We ran vdW-DF2 on TMGa adsorbed on the clean Ni(111) surface (coverage 1.20 per nm², reacted: split into GaCH3 (on Ni) and 2 × CH3 (on Ni), 2 Ga-C bonds opened) and found that its length of the shortest adsorbate-to-surface Ga-Ni bond is 2.42 angstrom.